Calculated properties

Q: What does DFT-r2SCAN give for Ac$_{6}$AsS$_{5}$ in P$\bar{3}$m1?
A: The formation energy per atom is -2.2 eV per atom.

Q: What does DFT-r2SCAN give for Al$_{2}$AsP in P3m1?
A: The formation energy per atom is -0.7 eV per atom.

Task: estimate the r2SCAN+rVV10 result for Al3SbTe3 in Pmn21.
Answer: formation energy per atom -0.4 eV per atom

Task: estimate the DFT-r2SCAN result for MgCoSi in Pnma.
Answer: formation energy per atom -0.3 eV per atom